Simulation summary

Compound  Case  Theory  Result
O–Tc pair (neutral atoms, isolated)  best candidate found for the electronic ground state  scalar-relativistic r2SCAN  HOMO energy at 0.45 Å -3.08 eV; HOMO energy at 0.5 Å -2.97 eV; HOMO energy at 0.6 Å -2.88 eV; HOMO energy at 0.7 Å -3.05 eV; HOMO energy at 0.8 Å -3.19 eV; HOMO energy at 0.9 Å -3.37 eV
Co–Tl pair (neutral atoms, isolated)  best candidate found for the electronic ground state  scalar-relativistic r2SCAN  HOMO energy at 1.4 Å -4.18 eV; HOMO energy at 1.5 Å -3.56 eV; HOMO energy at 1.6 Å -4.16 eV; HOMO energy at 1.8 Å -4.08 eV; HOMO energy at 2 Å -4.19 eV; HOMO energy at 2.2 Å -4.25 eV
C–Pt pair (neutral atoms, isolated)  best candidate found for the electronic ground state  scalar-relativistic r2SCAN  HOMO energy at 0.2 Å -5.73 eV; HOMO energy at 0.25 Å -5.68 eV; HOMO energy at 0.3 Å -5.34 eV; HOMO energy at 0.35 Å -4.95 eV; HOMO energy at 0.4 Å -4.74 eV; HOMO energy at 0.45 Å -4.63 eV
N–P pair (neutral atoms, isolated)  best candidate found for the electronic ground state  scalar-relativistic r2SCAN  HOMO energy at 0.35 Å -4.62 eV; HOMO energy at 0.4 Å -4.43 eV; HOMO energy at 0.45 Å -4.26 eV; HOMO energy at 0.5 Å -4.10 eV; HOMO energy at 0.6 Å -3.84 eV; HOMO energy at 0.7 Å -3.64 eV
single gas-phase pair of neutral Pt atoms  best candidate found for the electronic ground state  scalar-relativistic r2SCAN  HOMO energy at 1 Å -5.58 eV; HOMO energy at 1.1 Å -5.75 eV; HOMO energy at 1.2 Å -5.45 eV; HOMO energy at 1.3 Å -3.89 eV; HOMO energy at 1.4 Å -4.40 eV; HOMO energy at 1.5 Å -4.66 eV
N–Bi pair (neutral atoms, isolated)  best candidate found for the electronic ground state  scalar-relativistic r2SCAN  HOMO energy at 0.2 Å -2.72 eV; HOMO energy at 0.25 Å -2.00 eV; HOMO energy at 0.3 Å -2.64 eV; HOMO energy at 0.35 Å -2.77 eV; HOMO energy at 0.4 Å -2.48 eV; HOMO energy at 0.45 Å -2.31 eV
S–Lu pair (neutral atoms, isolated)  best candidate found for the electronic ground state  scalar-relativistic r2SCAN  HOMO energy at 2 Å -4.39 eV
an isolated pair of neutral Cd and Lu atoms  lowest electronic state found  scalar-relativistic r2SCAN  HOMO energy at 0.4 Å -3.53 eV; HOMO energy at 0.45 Å -4.40 eV; HOMO energy at 0.5 Å -4.01 eV; HOMO energy at 0.6 Å -3.16 eV; HOMO energy at 0.7 Å -4.14 eV; HOMO energy at 0.8 Å -4.01 eV
an isolated pair of neutral K and Cu atoms  lowest electronic state found  scalar-relativistic r2SCAN  HOMO energy at 1.8 Å -3.61 eV; HOMO energy at 2 Å -3.69 eV; HOMO energy at 2.2 Å -3.72 eV
Sr–Cs pair (neutral atoms, isolated)  best candidate found for the electronic ground state  scalar-relativistic r2SCAN  HOMO energy at 0.35 Å -4.38 eV; HOMO energy at 0.4 Å -3.80 eV; HOMO energy at 0.45 Å -3.49 eV; HOMO energy at 0.5 Å -4.62 eV; HOMO energy at 0.6 Å -3.63 eV; HOMO energy at 0.7 Å -2.84 eV
single gas-phase pair of neutral Hg atoms  best candidate found for the electronic ground state  scalar-relativistic r2SCAN  HOMO energy at 0.45 Å -3.58 eV; HOMO energy at 0.5 Å -4.59 eV; HOMO energy at 0.6 Å -2.08 eV; HOMO energy at 0.7 Å -3.10 eV; HOMO energy at 0.8 Å -3.84 eV; HOMO energy at 0.9 Å -5.23 eV
H–Kr pair (neutral atoms, isolated)  best candidate found for the electronic ground state  scalar-relativistic r2SCAN  HOMO energy at 0.05 Å -2.46 eV; HOMO energy at 0.07 Å -2.46 eV; HOMO energy at 0.1 Å -2.46 eV; HOMO energy at 0.125 Å -2.46 eV; HOMO energy at 0.15 Å -2.46 eV; HOMO energy at 0.2 Å -2.46 eV
Mg–V pair (neutral atoms, isolated)  best candidate found for the electronic ground state  scalar-relativistic r2SCAN  HOMO energy at 1.6 Å -3.18 eV; HOMO energy at 1.8 Å -2.87 eV; HOMO energy at 2 Å -2.69 eV; HOMO energy at 2.2 Å -3.62 eV; HOMO energy at 2.4 Å -3.65 eV; HOMO energy at 2.6 Å -3.57 eV
H–Mg pair (neutral atoms, isolated)  best candidate found for the electronic ground state  scalar-relativistic r2SCAN  HOMO energy at 0.6 Å -3.49 eV; HOMO energy at 0.7 Å -3.54 eV; HOMO energy at 0.8 Å -3.59 eV; HOMO energy at 0.9 Å -3.65 eV; HOMO energy at 1 Å -3.72 eV; HOMO energy at 1.1 Å -3.79 eV
Sc–Sn pair (neutral atoms, isolated)  best candidate found for the electronic ground state  scalar-relativistic r2SCAN  HOMO energy at 1.2 Å -3.97 eV; HOMO energy at 1.3 Å -3.73 eV; HOMO energy at 1.4 Å -3.10 eV; HOMO energy at 1.5 Å -3.88 eV; HOMO energy at 1.6 Å -3.89 eV; HOMO energy at 1.8 Å -3.98 eV
C–Ge pair (neutral atoms, isolated)  best candidate found for the electronic ground state  scalar-relativistic r2SCAN  HOMO energy at 0.125 Å -2.85 eV; HOMO energy at 0.15 Å -3.67 eV; HOMO energy at 0.2 Å -3.97 eV; HOMO energy at 0.25 Å -3.78 eV; HOMO energy at 0.3 Å -3.63 eV; HOMO energy at 0.35 Å -3.92 eV
Rb–Tl pair (neutral atoms, isolated)  best candidate found for the electronic ground state  scalar-relativistic r2SCAN  HOMO energy at 1.4 Å -3.33 eV; HOMO energy at 1.5 Å -3.23 eV; HOMO energy at 1.6 Å -3.12 eV; HOMO energy at 1.8 Å -2.92 eV; HOMO energy at 2 Å -2.77 eV; HOMO energy at 2.2 Å -2.66 eV
Nb–Sn pair (neutral atoms, isolated)  best candidate found for the electronic ground state  scalar-relativistic r2SCAN  HOMO energy at 1.4 Å -4.36 eV; HOMO energy at 1.5 Å -4.36 eV; HOMO energy at 1.6 Å -4.16 eV; HOMO energy at 1.8 Å -4.25 eV; HOMO energy at 2 Å -4.58 eV; HOMO energy at 2.2 Å -4.47 eV
H–Pb pair (neutral atoms, isolated)  best candidate found for the electronic ground state  scalar-relativistic r2SCAN  HOMO energy at 0.07 Å -5.49 eV; HOMO energy at 0.1 Å -5.49 eV; HOMO energy at 0.125 Å -5.47 eV; HOMO energy at 0.15 Å -5.45 eV; HOMO energy at 0.2 Å -5.44 eV; HOMO energy at 0.25 Å -5.42 eV
Kr–Sn pair (neutral atoms, isolated)  best candidate found for the electronic ground state  scalar-relativistic r2SCAN  HOMO energy at 0.3 Å -4.29 eV; HOMO energy at 0.35 Å -3.15 eV; HOMO energy at 0.4 Å -2.70 eV; HOMO energy at 0.45 Å -3.09 eV; HOMO energy at 0.5 Å -3.54 eV; HOMO energy at 0.6 Å -3.36 eV
Xe–Pt pair (neutral atoms, isolated)  best candidate found for the electronic ground state  scalar-relativistic r2SCAN  HOMO energy at 1.5 Å -5.91 eV; HOMO energy at 1.6 Å -5.83 eV; HOMO energy at 1.8 Å -5.76 eV; HOMO energy at 2 Å -5.55 eV; HOMO energy at 2.2 Å -5.01 eV; HOMO energy at 2.4 Å -4.65 eV
an isolated pair of neutral Be and N atoms  lowest electronic state found  scalar-relativistic r2SCAN  HOMO energy at 0.6 Å -4.72 eV; HOMO energy at 0.7 Å -4.62 eV; HOMO energy at 0.8 Å -5.02 eV; HOMO energy at 0.9 Å -6.38 eV; HOMO energy at 1 Å -6.35 eV; HOMO energy at 1.1 Å -5.92 eV
He–Fe pair (neutral atoms, isolated)  best candidate found for the electronic ground state  scalar-relativistic r2SCAN  HOMO energy at 2 Å -4.07 eV; HOMO energy at 2.2 Å -4.15 eV; HOMO energy at 2.4 Å -4.24 eV; HOMO energy at 2.6 Å -4.31 eV; HOMO energy at 2.8 Å -4.37 eV; HOMO energy at 3 Å -4.41 eV
an isolated pair of neutral La and Pt atoms  lowest electronic state found  scalar-relativistic r2SCAN  HOMO energy at 0.4 Å -4.37 eV; HOMO energy at 0.45 Å -4.48 eV; HOMO energy at 0.5 Å -3.73 eV; HOMO energy at 0.6 Å -4.64 eV; HOMO energy at 0.7 Å -2.74 eV; HOMO energy at 0.8 Å -2.56 eV